Computed values

With DFT (r2SCAN), we obtain for interstitial H near the interface of amorphous Al2O3 on amorphous InGaZnO4 (1.7 Å into the amorphous InGaZnO4 from interface 1, bonded to 1 O at charge +1, bonded to 2 In at charge -1, Fermi level at the VBM of amorphous InGaZnO4, against H2 molecules) (remark: one site in one model; not checked against measurements) a formation energy of the defect with charge q = +1 of -2.25 eV.

With r²SCAN+rVV10//rev-vdW-DF2, we obtain for CH2CNCH2 adsorbed on the Al-terminated θ-CuAl2(001) surface (remark: the same calculation in rev-vdW-DF2 missed its lab check; the surface itself rearranges) a ΔE_form with CH4, NH3 and H2 gases as the energy reference of 3.16 eV.

Calculations on interstitial H in amorphous In-Ga-Zn oxide (In:Ga:Zn = 2:3:1) (mean over 9 sites with 1 In + 1 Ga around the hydroxyl's O, Fermi level at the conduction band minimum, against ½H2) with hybrid DFT (HSE06) (remark: a learned potential made the glass; not checked against measurements) yield a formation energy at charge +1 of -0.72 eV.

Calculations on Cl_i defect in amorphous In-Ga-Zn oxide, cation ratio In:Ga:Zn = 4:1:1 (at a site where it rests at charge -1 as a chloride ion, with Cl bonded to Zn at 2.43 Å, In at 2.49 Å, In at 2.70 Å, In at 2.97 Å, Fermi level at the conduction band minimum, against ½Cl2) with hybrid DFT (HSE06) (remark: a learned potential made the glass; not checked against measurements; one site in one model) yield a formation energy at charge -1 of 0.04 eV.

With DFT (r2SCAN), we obtain for fluorine incorporated in place of oxygen in an amorphous In-Zn-O network (In-to-Zn ratio of 1 to 5) (O site with original O–Zn bond lengths of 1.96, 1.99, 2.01 and 2.09 Å, EF at the CBM, referenced to ½F2 and ½O2) (remark: a learned potential made the glass; not checked against measurements; one site in one model) a formation energy at charge +1 of -1.30 eV.

Calculations on SiH3SiH2* on Si-precovered Ir(111), 7.8 Si nm⁻² (periodic surface cell of 1.03 square nanometres) with rev-vdW-DF2 (remark: this method missed its lab check on clean surfaces) yield a formation energy with SiH4(g) and H2(g) as reference states of -0.86 eV.

Calculations on adsorbed CH3CH2CH2CH2 on Co/Si-terminated CoSi2(110) with rev-vdW-DF2 (remark: this method missed its lab check) yield a formation energy with CH4(g) and H2(g) as reference states of 1.80 eV.

Calculations on CH2NH2 adsorbed on Al-terminated γ-TiAl(110) with RPBE//rev-vdW-DF2 (remark: the same calculation in rev-vdW-DF2 missed its lab check) yield a ΔE_form with CH4, NH3 and H2 gases as the energy reference of 1.23 eV.

With r²SCAN+rVV10//rev-vdW-DF2, we obtain for CCHC(C)CH(C)O adsorbed on Ru(10-11) (remark: the same calculation in rev-vdW-DF2 missed its lab check) a ΔE_form with CH4, H2O and H2 gases as the energy reference of 6.88 eV.

Calculations on Mo(cyclo[C(CHCH3)CHCHCHCHCH]) adsorbed on Mo(110) with r²SCAN+rVV10//rev-vdW-DF2 (remark: the same calculation in rev-vdW-DF2 missed its lab check) yield a formation energy E_f with respect to solid molybdenum and gaseous CH4 and H2 of 6.92 eV.

With DD-PBE0, we obtain for Cl on O's site in amorphous In-Ga-Zn oxide (In:Ga:Zn = 3:2:1) (at an O site originally bonded to Ga at 1.84 Å, In at 2.08 Å, In at 2.11 Å, Fermi level at the conduction band minimum, against ½Cl2 and ½O2) (remark: a learned potential made the glass; not checked against measurements; one site in one model; the ion has left its site, so it's more like an interstitial near a neutral vacancy) a formation energy at charge -1 of 3.77 eV.

Calculations on adsorbed cyclo[CCHCH2CH2CHCHCHCH] on the Si-terminated IrSi(011) surface (axes b < a < c) with r²SCAN+rVV10//rev-vdW-DF2 (remark: the same calculation in rev-vdW-DF2 missed its lab check) yield a formation energy with CH4(g) and H2(g) as reference states of 8.77 eV.

With HISS, we obtain for V_S near the a-SiO2/1L-MoS2 interface (1.5 Å into the monolayer MoS2 from interface 2, at a site bonded to 3 Mo, Fermi level at the VBM of monolayer MoS2, against orthorhombic S8) (remark: one site in one model; not converged with the cell's size; not checked against measurements) a formation energy of the defect with charge q = 0 of 3.15 eV and a formation energy of the defect with charge q = -2 of 6.38 eV.

With hybrid DFT (HSE06), we obtain for (N2)_i in a-InGaO (In:Ga = 2:1) (next to a void, where at charge 0 it settles as molecular N2, both N atoms lacking metal bonds, Fermi level at the bottom of the conduction band, N2 gas as the reference state) (remark: a learned potential made the glass; not checked against measurements; without dispersion; one site in one model) a formation energy at charge 0 of 1.43 eV.

With DFT (r2SCAN), we obtain for fluorine incorporated in place of oxygen in an amorphous In-Zn-O network (In-to-Zn ratio of 1 to 1) (O site with original O–In bond lengths of 2.10, 2.14, 2.17 and 2.18 Å, EF at the CBM, referenced to ½F2 and ½O2) (remark: a learned potential made the glass; not checked against measurements; one site in one model; in a larger cell the conduction band may take its electrons) a formation energy at charge -1 of 1.48 eV.

Calculations on adsorbed CH3N(CH)CH2 on Al/Ir-terminated IrAl(110) with r²SCAN+rVV10//rev-vdW-DF2 (remark: the same calculation in rev-vdW-DF2 missed its lab check) yield a ΔE_form with CH4, NH3 and H2 gases as the energy reference of 2.65 eV.